DFT results

α-Al$_2$O$_3$ in No. 167, Cu$_{i}$, charge +3, spin 1, about S6 symmetry, nucleus: Al with 6 O at 1.80 to 2.11 Å, 2.85 Å from the atom with the most spin, mean of 6 alike
functional: r2SCAN on HSE06 geometries
remark: the isotropic part lacks core polarization
a$_{iso}$(²⁷Al): -2.18 MHz
²⁷Al anisotropic hyperfine constant b (A∥ = a + 2b): 0.53 MHz